We ran r²SCAN+U on SrFe(SeO4)2 (space group P-1) and found that its nearest neighbours (Se–O) is 1.65 Å, its nearest neighbours (Fe–O) is 2.13 Å and its nearest neighbours (Sr–O) is 2.87 Å.
When NdAl3Br12 (space group P3121) is calculated with r²SCAN+rVV10, the nearest neighbours (Al–Br) is 2.25 Å and the nearest neighbours (Nd–Br) is 2.95 Å.
We ran r²SCAN+U on KCeTiO$_4$ (space group P4/nmm) and found that its nearest neighbours (Ti–O) is 1.75 Å, its nearest neighbours (Ce–O) is 2.32 Å and its nearest neighbours (K–O) is 2.72 Å.
When Pt$_5$GaSi (space group P4/mmm) is calculated with r2SCAN meta-GGA, the nearest neighbours (Pt–Si) is 2.45 Å and the nearest neighbours (Pt–Ga) is 2.76 Å.
When YAsSe (space group P4/nmm) is calculated with r2SCAN meta-GGA, the nearest neighbours (As–As) is 2.76 Å and the nearest neighbours (Y–Se) is 2.89 Å.
When Cs$_4$HgCl$_6$ (space group P4/mnc) is calculated with r²SCAN+rVV10, the nearest neighbours (Hg–Cl) is 2.39 Å and the nearest neighbours (Cs–Cl) is 3.40 Å.
We ran r2SCAN meta-GGA on Na$_2$Cd$_3$(P$_2$O$_7$)$_2$ (space group P$\bar{1}$) and found that its nearest neighbours (P–O) is 1.50 Å, its nearest neighbours (Cd–O) is 2.27 Å and its nearest neighbours (Na–O) is 2.30 Å.
When Ni$_5$Zn$_2$AlB$_2$ (space group P4/mbm) is calculated with r2SCAN meta-GGA, the nearest neighbours (Ni–B) is 2.00 Å, the nearest neighbours (Zn–B) is 2.41 Å and the nearest neighbours (Ni–Al) is 2.44 Å.
We ran r²SCAN+rVV10 on Na$_3$TcCl$_8$ (space group C222) and found that its nearest neighbours (Tc–Cl) is 2.35 Å and its nearest neighbours (Na–Cl) is 2.65 Å.
We ran r²SCAN+rVV10 on In2SnBr6 (space group R3) and found that its nearest neighbours (In–Br) is 2.62 Å and its nearest neighbours (Sn–Br) is 2.84 Å.
We ran r2SCAN meta-GGA on UIrGe (space group Pnma) and found that its nearest neighbours (Ir–Ge) is 2.55 Å and its nearest neighbours (U–Ir) is 2.89 Å.
When La$_3$Ni$_3$Cu (space group Cmcm) is calculated with r2SCAN meta-GGA, the nearest neighbours (Ni–Cu) is 2.51 Å, the nearest neighbours (Ni–Ni) is 2.54 Å and the nearest neighbours (La–Ni) is 2.83 Å.